crystal  symmetry  system  method  theoretical E_g (direct) [eV]
Ba2In2Se5  Pbca  on the r2SCAN+rVV10 structure  LC-ωPBE  6.98